Crystal & Symmetry & Theory & Result \\
\hline
Zn$_3$Al$_2$Te$_6$ & R3 & fully quasi-harmonic phonons in HSE06 (with r²SCAN's k-mesh correction) & α$_V$/3 (300 K, full QHA, HSE06) 10.3 10⁻⁶/K \\
AlSiCN & Pmn2$_1$ & fully quasi-harmonic phonons in HSE06 (with r²SCAN's k-mesh correction) & α$_V$/3 (300 K, full QHA, HSE06) 2.7 10⁻⁶/K \\
ZnMnO3 & R-3 & HSE & α$_V$/3 (300 K, full QHA, HSE06) 8.6 10⁻⁶/K; fraction of the positive contribution to thermal expansion canceled by modes with negative Grüneisen parameters at 300 K (HSE06) 0.00 % \\
Mg$_2$CdO$_3$ & Cmc2$_1$ & fully quasi-harmonic phonons in HSE06 (with r²SCAN's k-mesh correction) & α$_V$/3 (300 K, full QHA, HSE06) 5.0 10⁻⁶/K \\